First-principles data

[harmonic transition-state theory on r2SCAN+rVV10//rev-vdW-DF2] dissociation of adsorbed CH3CH into adsorbed CH3 and CH on the Si-terminated CoSi2(111) surface (remark: the same calculation in rev-vdW-DF2 missed its lab check on barriers): lg(k_fwd/s⁻¹) at 200 °C = -9.5, lg(k_fwd/s⁻¹) at 300 °C = -5.5, lg(k_fwd/s⁻¹) at 400 °C = -2.7, lg(k_rev/s⁻¹) at 300 °C, site-normalised, unit coverages = -1.9
[PBEsol ΔSCF on r2SCAN+rVV10 geometries] Mo(110) (clean surface), C atom (bonded to 3 H and C) of intact adsorbed acetylacetone (enol), at a coverage of 0.89/nm² (remark: its lab check passed, but had no case like this): Fermi-referenced C 1s XPS binding energy calibrated to a single measured peak = 284.99 eV
[PBE0-D3(BJ)//ωB97X-D3(BJ)] product complex for the gas-phase ligand-exchange reaction Si(OCH3)4 + AlH3 → SiH(OCH3)3 + AlH2(CH3O), S = 0 (remark: not checked against measurements): enthalpy minus the summed enthalpies of the isolated reactants, all at 298 K = -124.7 kJ/mol
[r2SCAN-D4/SMD//B3LYP-D4] aqueous Sn(OH)3-OSn(OH)3 + HF reaction (Sn–O cleavage, SnO2 cluster model), no further explicit waters, etchant at 1 mol/L, a path on which the metal first binds the new group (remark: this method missed its lab check; in ωB97M-V/SMD it lies below a neighboring minimum, so is no barrier from that side; includes the metal's uptake of water; the metal may hold too few waters; forms with a further bridge, which can be much lower, were left out): relative Gibbs energy of TS1 (Sn-F bond forming and H transfer, 25 °C, separated reactants taken as zero) = -9.4 kJ/mol
[HSE06 ΔSCF on r2SCAN+rVV10 geometries] non-crystalline SiO2 carrying 4.1 Si-CH3 terminations per nm² of surface, S atom (in a molecule with no bond to the surface; bonded to H and C) of intact adsorbed PhSH, at a coverage of 0.69/nm² (remark: not checked against measurements; one small patch, and a learned potential made the glass): core-level S 2p3/2 binding-energy shift (relative to S bonded to H and C in gaseous PhSH) = -1.10 eV
[r2SCAN] TaN (space group P-6m2), WC structure, (10-10) biaxial tension, equal in-plane strains, zero out-of-plane normal stress: ΔV/V0 at 0.8% biaxial strain = 1.2 %, ΔV/V0 at 2% biaxial strain = 3.0 %, ΔV/V0 at 4% biaxial strain = 6.1 %, ΔV/V0 at 6% biaxial strain = 9.3 %, ΔV/V0 at 8% biaxial strain = 12.6 %, ΔV/V0 at 10% biaxial strain = 15.9 %
[PBEsol] silicon (001) (clean, 2x1 reconstruction), band of the Si-Si stretch of SiH2 bonded to C and Si (mixed with the motion of the slab's own bonds; one mode per cell) at the reacting site after the step SiH3CH3(g) → SiH2CH3* + H* (at the two atoms of one dimer (bare Si and bare Si)), cell area 2.4 nm² (remark: not checked against measurements; the product may have lower forms; rough, from few k-points): infrared band strength per cell, summed over the two in-plane axes = 0.1 km/mol
[HSE06 on r2SCAN geometries] amorphous In-Ga-Zn oxide (In:Ga:Zn = 2:3:1), In atom (bonded to 5 O; to 6 O without the defect; 2.30 Å from the defect) at an O vacancy (charge 0; the missing O was bonded to 1 In and 2 Ga; nearest metals Ga at 1.4 Å, Ga at 1.7 Å, In at 2.3 Å, Ga at 3.5 Å and Zn at 3.6 Å) (remark: such values missed their lab check, which had only other elements; a learned potential made the glass): quadrupole coupling constant C_Q of ¹¹⁵In = -213 MHz
[CCSD(T)//ωB97X-D3(BJ)] the gas-phase dissociative electron attachment e⁻ + WCl(NH2) → W(NH2) + Cl⁻ (remark: not checked against measurements; a ground state's spin is unsure): minimum energy thermochemically required for the reaction at 0 K = 0.99 eV
[PBEsol ΔSCF on r2SCAN geometries] orthorhombic Hf0.5Zr0.5O2 capacitor with W(001) electrodes and 6.0 excess oxygen atoms per nm², O atom (bonded to 2 W at 2.07 to 2.54 Å and 2 Zr at 2.09 to 2.18 Å; 1.7 Å into the orthorhombic Hf0.5Zr0.5O2 from the electrode's outer plane that the polarization points towards) in a stack (remark: atoms' shifts narrowly missed their lab check; one small model of the interface; the stack has a lower, rebuilt form; the oxide's binding energies are probably too high): XPS binding energy of O 1s with respect to the Fermi level, calibrated to a single experimental line = 530.85 eV
[PBEsol on HSE06 geometries] zinc-blende Si0.5Ge0.5, H-P pair (H_i–P_Si), an ordered alloy, charge +1, spin 1/2, about C3v symmetry, nucleus: Si with 4 Ge at 2.39 to 2.40 Å, 5.79 Å from the atom with the most spin, mean of 3 alike (remark: this charge is never the stable one): atomic spin population (Voronoi partitioning) = 0.020 electrons
[r2SCAN] amorphous InGaZnO4 (a-InGaZnO4), Ga atom (bonded to 4 O; 3.05 Å from the defect) at an O vacancy holding one H (charge +1; as H on metal; the missing O was bonded to 1 In, 1 Ga and 1 Zn; nearest metals Ga at 2.0 Å, In at 2.3 Å, Zn at 2.5 Å, Ga at 2.8 Å and Ga at 3.2 Å) (remark: not checked against measurements; a learned potential made the glass; without the cell's charged background, about 0.2 eV higher per unit of positive charge; with the core hole its sign may differ): initial-state ΔBE(Ga 1s) vs. the Ga mean in the defect-free film = 0.17 eV, initial-state gallium 1s core-electron binding energy minus that of the same atom without the defect = 0.13 eV
[HSE06] cubic diamond (C), substitutional Ni dopant, most stable geometry for each charge state (remark: the spin is unsure): V_rel (q = 0) = 8.0 Å³, strain derivative of the formation energy in charge state 0 under tensile biaxial strain in the (001) plane = -416 meV/%, dE_f/dε for uniaxial stress ∥ [110] (ε > 0 in tension, q = 0, min. over orientations) = -254 meV/%, strain derivative of the defect formation energy for uniaxial stress along [110] (tensile strain positive), charge state 0, maximum over defect orientations = -158 meV/%
[HSE06] hexagonal GaN, H-vacancy pair (H_i–Va_Ga), charge -1, spin 1/2, about C1 symmetry, nucleus: Ga with 4 N at 1.93 to 1.95 Å, 1.93 Å from the atom with the most spin: CQ(⁶⁹Ga) = 11.7 MHz, asymmetry parameter of the electric-field-gradient (EFG) tensor = 0.22, atomic spin population (Voronoi partitioning) = -0.004 electrons, site-projected net spin of s character (PAW sphere) = -0.006 electrons, local p-channel spin population (PAW-sphere projection) = -0.011 electrons, d-orbital spin population in the atom's PAW sphere = 0.009 electrons
[r2SCAN ΔSCF on r2SCAN+rVV10 geometries] clean α-Al2O3(0001), C atom (bonded to O and 2 C, and to O of the surface) of intact adsorbed hexafluoroacetylacetone (enol), at a coverage of 0.73/nm² (remark: not checked against measurements; at best metastable, as a reacted form is lower; a bond of the surface opens): C 1s ΔBE (ref. C in gas-phase hfacH, bonded to O and 2 C, bonds to non-H atoms 1.23, 1.43 and 1.54 Å) = -0.15 eV, initial-state part of the C 1s shift (relative to C bonded to O and 2 C in gaseous Hhfac, 1.23, 1.43 and 1.54 Å from its heavy neighbours) = 0.85 eV, final-state (screening) part of the C 1s shift (relative to C bonded to O and 2 C in gaseous Hhfac, 1.23, 1.43 and 1.54 Å from its heavy neighbours) = -1.00 eV
[r2SCAN-D4/SMD//B3LYP-D4] Si-Ge oxidation reaction of Si(GeH3)2(OH)-GeH3 (a molecular model of SiGe) with aqueous peroxyacetic acid, reactants plus 3 explicit H2O, etchant conc. 1 M, multistep oxidative route (remark: this method missed its lab check; the change with temperature is unreliable; ωB97M-V's barriers for Ge and SiGe are far above those from measured etch rates): log10 of the per-bond transition state theory rate in s⁻¹ at 80 °C in 1 M etchant = 1.2